{"compound": "substitutional Sc on the Ni site at the NiGe(010)/Ge(001) interface", "system": "2D concentration of 0.78×10¹⁴ atoms per cm²", "method": "r2SCAN", "remark": "another sort of site lies lower; the Fermi level reaches a band edge; an idealized interface; this method failed its lab check", "ΔφBn, doped minus clean interface [eV]": -0.06}
{"compound": "Y substituting for Co at the CoSi₂(001)/Si(001) interface with a half monolayer of Co", "system": "2D concentration of 1.69×10¹⁴ atoms per cm²", "method": "HSE06", "remark": "another sort of site lies lower; a lone dopant may differ; an idealized interface; the same calculation in r2SCAN failed its lab check", "ΔφBn, doped minus clean interface [eV]": -0.64}
{"compound": "substitutional Bi on the Si site at the CoSi₂(001)/Si(001) interface, sevenfold structure", "system": "2D concentration of 1.69×10¹⁴ atoms per cm²", "method": "r2SCAN", "remark": "an idealized interface; this method failed its lab check", "ΔφBn, doped minus clean interface [eV]": -0.43}
{"compound": "substitutional Sb on the Si site at the C49-TiSi₂(021)/Si(110) interface", "system": "2D concentration of 0.6×10¹⁴ atoms per cm²", "method": "r2SCAN", "remark": "an idealized interface; this method failed its lab check", "ΔφBn, doped minus clean interface [eV]": -0.06}
{"compound": "substitutional Sn on the Ge/Si site at the CoSi₂(001)/Si₀.₅Ge₀.₅(001) interface", "system": "2D concentration of 1.62×10¹⁴ atoms per cm²", "method": "HSE06", "remark": "an idealized interface; the same calculation in r2SCAN failed its lab check", "ΔφBn, doped minus clean interface [eV]": 0.00}
{"compound": "F_i at the TiSi(001)/Si(111) interface", "system": "2D concentration of 1.95×10¹⁴ atoms per cm²", "method": "r2SCAN", "remark": "another sort of site lies lower; the Fermi level reaches a band edge; an idealized interface; this method failed its lab check", "ΔφBn, doped minus clean interface [eV]": -0.20}
{"compound": "interstitial F at the TiC(111)/4H-SiC(0001̄) interface", "system": "2D concentration of 3.05×10¹⁴ atoms per cm²", "method": "r2SCAN", "remark": "a lone dopant may differ; an idealized interface; this method failed its lab check on Si and Ge", "ΔφBn, doped minus clean interface [eV]": 0.72}
{"compound": "substitutional Mg on the Ga site at the Pt(311)/GaN(101̄0) interface", "system": "2D concentration of 2.02×10¹⁴ atoms per cm²", "method": "r2SCAN", "remark": "an idealized interface; this method failed its lab check on Si and Ge", "ΔφBn, doped minus clean interface [eV]": 0.31}
{"compound": "O as an interstitial at the interface of NiSi0.5Ge0.5(010) on Si0.5Ge0.5(001)", "system": "0.81×10¹⁴ per cm²", "method": "r2SCAN", "remark": "another sort of site lies lower; the Fermi level reaches a band edge; an idealized interface; this method failed its lab check", "ΔφBn, doped minus clean interface [eV]": 0.01}
{"compound": "Bi substituting for Ge or Si at the NiSi₀.₅Ge₀.₅(010)/Si₀.₅Ge₀.₅(001) interface", "system": "2D concentration of 1.62×10¹⁴ atoms per cm²", "method": "r2SCAN", "remark": "an idealized interface; this method failed its lab check", "ΔφBn, doped minus clean interface [eV]": -0.16}
{"compound": "B-doped WSi₂(110)/Si(111) interface (B on Si site)", "system": "2D concentration of 1.95×10¹⁴ atoms per cm²", "method": "r2SCAN", "remark": "a lone dopant may differ; an idealized interface; this method failed its lab check", "ΔφBn, doped minus clean interface [eV]": 0.34}
{"compound": "Bi in place of Si at the interface of WSi2(110) on Si(111)", "system": "0.49×10¹⁴ per cm²", "method": "r2SCAN", "remark": "an idealized interface; this method failed its lab check", "ΔφBn, doped minus clean interface [eV]": -0.16}
{"compound": "Te substituting for Si at the C54-TiSi₂(010)/Si(001) interface", "system": "2D concentration of 1.35×10¹⁴ atoms per cm²", "method": "HSE06", "remark": "a nearly equal site gives another shift; an idealized interface; the same calculation in r2SCAN failed its lab check", "ΔφBn, doped minus clean interface [eV]": -0.02}
{"compound": "C-doped IrSi(001)/Si(111) interface (C on Si site)", "system": "2D concentration of 0.65×10¹⁴ atoms per cm²", "method": "r2SCAN", "remark": "another sort of site lies lower; an idealized interface; this method failed its lab check", "ΔφBn, doped minus clean interface [eV]": 0.00}
{"compound": "Mo substituting for Co at the CoSi₂(001)/Si(001) interface with a half monolayer of Co", "system": "2D concentration of 0.84×10¹⁴ atoms per cm²", "method": "r2SCAN", "remark": "another sort of site lies lower; an idealized interface; this method failed its lab check", "ΔφBn, doped minus clean interface [eV]": -0.08}
{"compound": "substitutional B on the Si site at the C49-TiSi₂(010)/Si(001) interface", "system": "2D concentration of 1.69×10¹⁴ atoms per cm²", "method": "r2SCAN", "remark": "another sort of site lies lower; an idealized interface; this method failed its lab check", "ΔφBn, doped minus clean interface [eV]": 0.32}